Simulation summary

The band of the rock of CH3 bonded to N (mixed with the antisymmetric N-C stretch of CH3 bonded to N; the 3rd highest in wavenumber of 3 such; 6 modes per cell) at the reacting site after the step Mg-O-H* + Hf(NMe2)4 → Mg-O-Hf(NMe2)3* + HNMe2 (earlier: MgCp2 binds at O-H and loses Cp as CpH, then H2O replaces the grafted group's Cp with OH, releasing CpH) on Q³ α-cristobalite SiO2(101) surface (4.9 SiOH nm⁻²) (1.6 nm² per periodic cell) was studied in DFT (PBEsol) (remark: not checked against measurements; the product may have lower forms; rough, from few k-points), where its IR intensity per cell summed over both in-plane directions equals 59 km/mol.